DFT results

gaseous RhF(CO)2 (name: dicarbonylfluororhodium) was studied in PBE0-D3(BJ)//ωB97X-D3(BJ) (remark: not checked against measurements), where its ionization energy without geometry relaxation equals 9.63 eV, its AIE equals 9.44 eV, its vertical EA equals 1.51 eV, its EA (adiabatic) equals 1.98 eV and its negative-ion vertical detachment energy equals 2.55 eV. gaseous AlBr3 (name: aluminium tribromide) was studied in CCSD(T)//ωB97X-D3(BJ), where its ionization energy without geometry relaxation equals 10.95 eV and its AIE equals 10.55 eV. gaseous Ti(NH2)2 (name: diamidotitanium) was studied in B2GP-PLYP-D3(BJ)//ωB97X-D3(BJ) (remark: not checked against measurements), where its ionization energy without geometry relaxation equals 6.46 eV and its AIE equals 6.34 eV. gaseous NbCl5(PH3) (name: pentachloro(phosphine)niobium) was studied in ωB97M-V//ωB97X-D3(BJ) (remark: not checked against measurements), where its ionization energy without geometry relaxation equals 10.43 eV, its vertical EA equals 2.82 eV, its EA (adiabatic) equals 3.23 eV and its negative-ion vertical detachment energy equals 3.50 eV. Within ωB97M-V//ωB97X-D3(BJ), gaseous SF6 (name: sulfur hexafluoride) (remark: not checked against measurements; unsure, as CCSD(T) disagrees) is found to have an ionization energy without geometry relaxation of 15.30 eV. gaseous InMe2(OCH2CF3) (name: dimethyl(2,2,2-trifluoroethoxo)indium) was studied in r2SCAN-D4//ωB97X-D3(BJ) (remark: not checked against measurements), where its ionization energy without geometry relaxation equals 8.95 eV, its AIE equals 8.47 eV, its EA (adiabatic) equals 0.87 eV and its negative-ion vertical detachment energy equals 1.81 eV. Within ωB97M-V//ωB97X-D3(BJ), gaseous IrF2(OH) (name: difluoro(hydroxo)iridium) (remark: not checked against measurements) is found to have an ionization energy without geometry relaxation of 10.53 eV, an AIE of 9.88 eV, a vertical EA of 2.14 eV, an EA (adiabatic) of 2.65 eV and a negative-ion vertical detachment energy of 3.04 eV. Within PBE0-D3(BJ)//ωB97X-D3(BJ), gaseous Al(OEt)3 (name: triethoxoaluminium) (remark: not checked against measurements) is found to have an ionization energy without geometry relaxation of 9.52 eV, an AIE of 9.08 eV, an EA (adiabatic) of 0.26 eV and a negative-ion vertical detachment energy of 1.39 eV. Within ωB97M-V//ωB97X-D3(BJ), gaseous Zn(SiCl3)Cl (name: chloro(trichlorosilyl)zinc) (remark: not checked against measurements) is found to have an ionization energy without geometry relaxation of 10.57 eV, an AIE of 9.95 eV, a vertical EA of 0.15 eV, an EA (adiabatic) of 1.30 eV and a negative-ion vertical detachment energy of 2.43 eV. gaseous CHF2OCH3 (name: difluoromethyl methyl ether) was studied in B2GP-PLYP-D3(BJ)//ωB97X-D3(BJ), where its ionization energy without geometry relaxation equals 11.86 eV and its AIE equals 11.08 eV. Within ωB97M-V//ωB97X-D3(BJ), gaseous CoOF2 (name: difluorooxocobalt) (remark: not checked against measurements; the double hybrid and the other functionals disagree) is found to have an ionization energy without geometry relaxation of 12.53 eV. gaseous AsHPh (name: hydrido(phenyl)arsenic) was studied in PBE0-D3(BJ)//ωB97X-D3(BJ) (remark: not checked against measurements), where its ionization energy without geometry relaxation equals 7.68 eV, its AIE equals 7.61 eV, its vertical EA equals 1.32 eV, its EA (adiabatic) equals 1.38 eV and its negative-ion vertical detachment energy equals 1.37 eV. gaseous GaMe2Ph (name: dimethyl(phenyl)gallium) was studied in ωB97M-V//ωB97X-D3(BJ) (remark: not checked against measurements), where its ionization energy without geometry relaxation equals 8.99 eV, its AIE equals 8.51 eV, its EA (adiabatic) equals 0.06 eV and its negative-ion vertical detachment energy equals 0.82 eV. Within B2GP-PLYP-D3(BJ)//ωB97X-D3(BJ), gaseous TaCl3(NH2) (name: amidotrichlorotantalum) (remark: not checked against measurements) is found to have an ionization energy without geometry relaxation of 6.98 eV, an AIE of 6.61 eV, a vertical EA of 0.60 eV, an EA (adiabatic) of 1.32 eV and a negative-ion vertical detachment energy of 2.14 eV. Within PBE0-D3(BJ)//ωB97X-D3(BJ), gaseous InFCl (name: chlorofluoroindium) (remark: not checked against measurements) is found to have an ionization energy without geometry relaxation of 9.58 eV, an AIE of 8.54 eV, a vertical EA of 2.64 eV, an EA (adiabatic) of 3.15 eV and a negative-ion vertical detachment energy of 3.53 eV. Within ωB97M-V//ωB97X-D3(BJ), gaseous RhF4 (name: rhodium tetrafluoride) (remark: not checked against measurements) is found to have an ionization energy without geometry relaxation of 13.14 eV, a vertical EA of 4.75 eV, an EA (adiabatic) of 5.12 eV and a negative-ion vertical detachment energy of 5.44 eV. gaseous GaMe2I (name: iododimethylgallium) was studied in CCSD(T)//ωB97X-D3(BJ), where its ionization energy without geometry relaxation equals 9.15 eV. gaseous CH3C≡CH (name: propyne) was studied in CCSD(T)//ωB97X-D3(BJ), where its ionization energy without geometry relaxation equals 10.59 eV and its AIE equals 10.30 eV. Within PBE0-D3(BJ)//ωB97X-D3(BJ), gaseous Co(MeCp)(CO) (name: carbonyl(methylcyclopentadienyl)cobalt) is found to have an ionization energy without geometry relaxation of 7.30 eV. Within B2GP-PLYP-D3(BJ)//ωB97X-D3(BJ), gaseous SiH2I2 (name: diiodosilane) is found to have an ionization energy without geometry relaxation of 9.45 eV. Within CCSD(T)//ωB97X-D3(BJ), gaseous PH2(tBu) (name: (tert-butyl)phosphine) is found to have an ionization energy without geometry relaxation of 9.30 eV. gaseous TiCl3(acac) (name: (acetylacetonato)trichlorotitanium) was studied in B2GP-PLYP-D3(BJ)//ωB97X-D3(BJ) (remark: not checked against measurements), where its ionization energy without geometry relaxation equals 9.63 eV, its AIE equals 9.04 eV, its vertical EA equals 1.59 eV, its EA (adiabatic) equals 2.13 eV and its negative-ion vertical detachment energy equals 2.59 eV. gaseous BFI (name: fluoroiodoboron) was studied in ωB97M-V//ωB97X-D3(BJ) (remark: not checked against measurements), where its ionization energy without geometry relaxation equals 8.62 eV, its vertical EA equals 1.06 eV, its EA (adiabatic) equals 2.11 eV and its negative-ion vertical detachment energy equals 3.09 eV. Within r2SCAN-D4//ωB97X-D3(BJ), gaseous SiMe(NMe2)3 (name: tris(dimethylamino)(methyl)silane) (remark: not checked against measurements) is found to have an ionization energy without geometry relaxation of 7.14 eV and an AIE of 6.76 eV. Within CCSD(T)//ωB97X-D3(BJ), gaseous TaH2Cl3 (name: trichlorodihydridotantalum) (remark: not checked against measurements) is found to have an ionization energy without geometry relaxation of 10.69 eV, an IP_ad (cation rearranges during geometry optimization) of 8.47 eV, a vertical EA of 1.48 eV, an EA (adiabatic) of 1.83 eV and a negative-ion vertical detachment energy of 2.11 eV. gaseous Mo(CO)5(PMe3) (name: pentacarbonyl(trimethylphosphine)molybdenum) was studied in B2GP-PLYP-D3(BJ)//ωB97X-D3(BJ) (remark: not checked against measurements), where its ionization energy without geometry relaxation equals 7.88 eV and its AIE equals 7.63 eV. gaseous SeMe(SMe) (name: (methanethiolato)(methyl)selenium) was studied in B2GP-PLYP-D3(BJ)//ωB97X-D3(BJ) (remark: not checked against measurements), where its ionization energy without geometry relaxation equals 8.59 eV, its AIE equals 7.80 eV, its EA (adiabatic) equals 0.37 eV and its negative-ion vertical detachment energy equals 1.65 eV. gaseous HfCpF (name: (cyclopentadienyl)fluorohafnium) was studied in ωB97M-V//ωB97X-D3(BJ) (remark: not checked against measurements; spin-contaminated; not a one-electron transition, so may not be a spectrum's first strong band), where its ionization energy without geometry relaxation equals 6.94 eV. Within PBE0-D3(BJ)//ωB97X-D3(BJ), gaseous O3 (name: ozone) is found to have an ionization energy without geometry relaxation of 12.66 eV. Within PBE0-D3(BJ)//ωB97X-D3(BJ), gaseous Fe(CO)2 (name: dicarbonyliron) (remark: not checked against measurements) is found to have an ionization energy without geometry relaxation of 6.55 eV. gaseous SiHFClBr (name: bromochlorofluorosilane) was studied in ωB97M-V//ωB97X-D3(BJ), where its ionization energy without geometry relaxation equals 11.37 eV and its AIE equals 10.93 eV. Within CCSD(T)//ωB97X-D3(BJ), gaseous V(OH)3 (name: trihydroxovanadium) (remark: not checked against measurements; a large triples correction) is found to have an ionization energy without geometry relaxation of 8.32 eV and an AIE of 7.48 eV.